zinc-blende Ge0.5Si0.5, N in an interstitial position (N_{i}), ordered approximant, net defect charge -1 e by DFT-r2SCAN => distance from N to Si (the nearest Si) 1.70 Å, stretching force constant between N and Si (the nearest Si) 21.1 eV/Å², distance from N to Si (the 2nd nearest Si) 1.79 Å, stretching force constant between N and Si (the 2nd nearest Si) 10.7 eV/Å², distance from N to Ge (the nearest Ge) 1.92 Å, stretching force constant between N and Ge (the nearest Ge) 12.7 eV/Å²